DFT results

With DFT-PBE, we obtain for Ni1 O8 Sn1 Ta2 (space group C2/m) (remark: doubtful) a m_h* (harmonic average over directions) of 6.957 m_0.